DFT results

According to rev-vdW-DF2, Mo(CH2CHCH2)Cp(CO)2 adsorbed on Mo(110) precovered with 4.6 O per nm² (surface cell area 1.75 nm²) has a minimum Mo(ads)-Mo(surf) bond distance of 2.65 Å, a nearest-neighbour C_ads–Mo_surf distance of 2.10 Å, a nearest-neighbour O_ads–Mo_surf distance of 2.14 Å, a longest molybdenum-carbon bond length in the adsorbate of 2.47 Å, a max. C-C bond length (adsorbate) of 1.52 Å and a longest carbon-oxygen bond length in the adsorbate of 1.37 Å.